First-principles data

At the HSE06 on r2SCAN geometries level, a Zn atom (bonded to 4 O; 4.00 Å from the defect) at interstitial H (charge -1; as H on metal; nearest metals Zn at 1.7 Å, Zn at 2.0 Å, Zn at 2.2 Å, Zn at 3.0 Å and Ga at 3.2 Å) in amorphous oxide of Ga and Zn in the atomic ratio 1:5 (remark: such values missed their lab check; a learned potential made the glass; usually not the lowest form at this charge) shows a quadrupole coupling C_Q of ⁶⁷Zn of -18.5 MHz.